Computed values

When the recoil ejection of SiF2 from the surface of reconstructed amorphous SiO$_{2}$ with OH, plus 2.8 HF per nm² (SiF$_{2}$ given 20.83 eV along the outward surface normal as one unit, bound by 2 Si-O bonds, Si 3.09 Å beneath the top atom, 1.45 nm² cell, T = 0 K, one MD run, leaving fragment counted as the kicked atoms and any ligands that stayed on them, without those that detached) is calculated with r2SCAN molecular dynamics (remark: a learned potential made the glass), the Δz(t = 6.9 fs) of the outgoing fragment is 0.53 angstrom, the Δz(t = 13.7 fs) of the outgoing fragment is 1.01 angstrom, the Δz(t = 22.53 fs) of the outgoing fragment is 1.55 angstrom, the Δz(t = 32.47 fs) of the outgoing fragment is 2.05 angstrom, the Δz(t = 45.17 fs) of the outgoing fragment is 2.53 angstrom and the Δz(t = 63.17 fs) of the outgoing fragment is 3.01 angstrom.
We ran r2SCAN molecular dynamics on the recoil ejection of Al2Cl6 from the surface of pristine Al(111) after an uptake of 14.5 Cl atoms nm⁻² (kick along the outward normal to the group Al2Cl6 as a whole, which has 1 Al-Cl bond to the surface and whose Al lies 1.21 Å below the highest atom, 0.83 nm² cell at 0 K, one trajectory after a recoil of 4.544 eV, the departing fragment being the kicked atoms with any ligands that hung on them, less any that have broken away) (remark: the fragment may still share charge with the slab where its flight was stopped) and found that its Δz(t = 31.23 fs) of the outgoing fragment is 0.55 angstrom, its Δz(t = 62.4 fs) of the outgoing fragment is 1.03 angstrom, its Δz(t = 101.36 fs) of the outgoing fragment is 1.55 angstrom, its Δz(t = 140.32 fs) of the outgoing fragment is 2.04 angstrom, its Δz(t = 179.27 fs) of the outgoing fragment is 2.51 angstrom and its Δz(t = 222.13 fs) of the outgoing fragment is 3.01 angstrom.
We ran r2SCAN molecular dynamics on the recoil ejection of Hf from the surface of initially bare monoclinic HfO2(-111), then modified (O replaced by 2 F: 3.1 per nm²) (kick along the outward normal to the Hf atom, which has 4 Hf-O and 3 Hf-F bonds to the surface and lies 1.78 Å below the highest atom, 1.31 nm² cell at 0 K, one trajectory after a recoil of 23.71 eV, the departing fragment being the kicked atoms with any ligands that hung on them, less any that have broken away) and found that its Δz(t = 10.21 fs) of the outgoing fragment is 0.51 angstrom, its Δz(t = 21.79 fs) of the outgoing fragment is 1.05 angstrom, its Δz(t = 34.71 fs) of the outgoing fragment is 1.58 angstrom, its Δz(t = 46.87 fs) of the outgoing fragment is 2.02 angstrom, its Δz(t = 63.83 fs) of the outgoing fragment is 2.53 angstrom and its Δz(t = 85.08 fs) of the outgoing fragment is 3.02 angstrom.